Simulation summary

crystal, symmetry, method, electron effective mass m* [m₀]
tetragonal Cl1 In1 O3 Sr2, "P4/nmm, #129", SCAN+rVV10, 0.36
orthorhombic Mg2 Se4 Te1 Zn3, "Imm2, #44", AK13, 0.29
monoclinic Cl4 K2 Rb1 Tl1, "P2/m, #10", vdW-DF-cx, 0.70
orthorhombic Pb1 S3 Se1 Zr1, "Cmc2_1, #36", HSE06+D3(BJ), 0.57